{"compound": "Si2N2O", "space_group": "Cmc21", "system": "O on N's site next to a vacancy of Si, charge 0, spin 1/2, about C1 symmetry, nucleus: N with 1 N at 1.39 Å and 2 Si at 1.85 to 1.93 Å, with the most spin", "method": "hybrid DFT (HSE06)", "smallest-magnitude principal value of the ¹⁴N hyperfine tensor [MHz]": -1.36, "¹⁴N principal hyperfine coupling constant (middle by magnitude) [MHz]": -2.49, "¹⁴N hyperfine A-tensor eigenvalue with the largest absolute value [MHz]": 85.5, "core-polarization contribution to the ¹⁴N isotropic hyperfine coupling constant [MHz]": -29.2}
{"compound": "beta-Si₃N₄", "system": "O–Mg defect pair (ON–MgSi), charge 0, spin 1/2, on the N site with 3 Si at a mean 1.74 Å, about C1 symmetry, nucleus: N with 3 Si at 1.74 to 1.76 Å, 2.79 Å from the atom with the most spin", "method": "hybrid DFT (HSE06)", "smallest-magnitude principal value of the ¹⁴N hyperfine tensor [MHz]": 2.43, "¹⁴N principal hyperfine coupling constant (middle by magnitude) [MHz]": 2.44, "¹⁴N hyperfine A-tensor eigenvalue with the largest absolute value [MHz]": 16.1, "core-polarization contribution to the ¹⁴N isotropic hyperfine coupling constant [MHz]": -4.38}
{"compound": "wurtzite GaN", "space_group": "P63mc", "system": "vacancy of Ga next to interstitial H, charge +1, spin 3/2, about Cs symmetry, nucleus: N with 3 Ga at 1.94 to 1.95 Å, with the most spin, mean of 3 alike", "method": "hybrid DFT (HSE06)", "remark": "a state with opposed spins is lower; the ground state is unsure", "smallest-magnitude principal value of the ¹⁴N hyperfine tensor [MHz]": -2.14, "¹⁴N principal hyperfine coupling constant (middle by magnitude) [MHz]": -2.21, "¹⁴N hyperfine A-tensor eigenvalue with the largest absolute value [MHz]": 36.5, "core-polarization contribution to the ¹⁴N isotropic hyperfine coupling constant [MHz]": -13.1}
{"compound": "w-AlN", "system": "N-site vacancy (VN), charge 0, spin 1/2, about Cs symmetry, nucleus: N with 4 Al at 1.88 to 1.89 Å, 1.88 Å from the atom with the most spin", "method": "hybrid DFT (HSE06)", "smallest-magnitude principal value of the ¹⁴N hyperfine tensor [MHz]": 22.4, "¹⁴N principal hyperfine coupling constant (middle by magnitude) [MHz]": 22.7, "¹⁴N hyperfine A-tensor eigenvalue with the largest absolute value [MHz]": 30.6, "core-polarization contribution to the ¹⁴N isotropic hyperfine coupling constant [MHz]": -2.16}